## Pt<sub>4</sub>Cu<sub>3</sub>AgBi<sub>8</sub> in P-3m1
SOGGA results
DOS within ~0.4 eV of E<sub>F</sub>: 0.403 states/eV per atom
mixing enthalpy with respect to P-3m1 PtAgBi<sub>2</sub> and P-3m1 PtCuBi<sub>2</sub>: 10.97 meV/atom

## H6AlO4I in C2/c, Sn substituting for Al, 1 in 4
DD-PBE0 results
remark: doubtful
calculated largest gap near E<sub>F</sub>: 3.247 eV

## Hf<sub>2</sub>VC<sub>3</sub> in P-3m1, boron substitutional on carbon (next to 3 Hf and 3 V), site fraction 1/12
MS-PBEl results
ΔE<sub>sub</sub>: 0.5 eV

## La<sub>2</sub>Cu<sub>3</sub>GaGe<sub>4</sub> in P-4m2, neutral gallium-on-germanium antisite defect (site 3 of 3), 30-atom cell, chemical potentials of the pure elements
HSE06 hybrid DFT results
remark: doubtful: it includes the strain energy of another functional's geometry
formation energy E<sub>f</sub>: 0.1 eV

## Cd2GeAs4 in Pnma, Ta substituting for Cd, 1 in 8
r2SCAN meta-GGA results
unit-cell parameter a: 6.975 Å
length of lattice vector b: 7.453 Å
c: 12.91 Å
mean dopant–neighbour distance over the 4 closest atoms: 2.588 Å
volume change per atom: -3.653 %

## Pd<sub>4</sub>Au<sub>3</sub>Al in I4/mmm, neutral gold vacancy (next to 4 Al and 8 Pd), supercell of 32 atoms
HSE06 hybrid DFT results
DOS within ~0.4 eV of E<sub>F</sub>: 0.215 states/eV per atom

## FeC<sub>6</sub>N<sub>6</sub>H<sub>8</sub>O<sub>2</sub> in C2/m, sulfur substitutional on oxygen, site fraction 1/4
HSE06 hybrid DFT results
remark: doubtful
calculated largest gap near E<sub>F</sub>: 3.120 eV

## Y3Cu9Al2 in C2/m, neutral Cu vacancy (6-fold site), 28-atom cell
r2SCAN meta-GGA results
DOS within ~0.4 eV of E<sub>F</sub>: 0.494 states/eV per atom